bare amorphous Al2O3, reaction Al(acnac)* + Hacnac(g) → Al(acnac)2* + H* (on O) (acnac = 4-iminopent-2-en-2-olate) at a top Al atom (originally bonded to 3 O), 1.11 nm² cell / rev-vdW-DF2//r2SCAN+rVV10 (remark: not checked against measurements; a state may be metastable; crowded by its periodic images; one patch of a glass that a learned potential made) / reaction energy ΔE for taking up the ligand: -1.97 eV
α-AlF3(01-12), five-coordinated site, reaction Al(hfac)* + F* + Hhfac(g) → Al(hfac)2* + HF(g) at a top Al atom (originally bonded to 5 F), 1.92 nm^2 surface supercell / r2SCAN+rVV10 (remark: not checked against measurements; a state may be metastable) / reaction energy ΔE for taking up the ligand: 0.89 eV
adsorbate-free wurtzite ZnO(10-10), reaction ZnCl2(CH3CN)* + CH3CN(g) → ZnCl2(CH3CN)2* at a top Zn atom (originally bonded to 3 O), 1.34 nm^2 surface supercell / RPBE//r2SCAN+rVV10 (remark: not checked against measurements; a state may be metastable) / reaction energy ΔE for taking up the ligand: 0.26 eV
bare (-111) surface of monoclinic HfO2, reaction Hf(OiPr)2* + iPrOH(g) → Hf(OiPr)3* + H* (on O) at a top Hf atom (originally bonded to 6 O), 1.31 nm^2 surface supercell / ωB97M-V//r2SCAN+rVV10 (remark: not checked against measurements; a state may be metastable; crowded by its periodic images) / reaction energy ΔE for taking up the ligand: -0.58 eV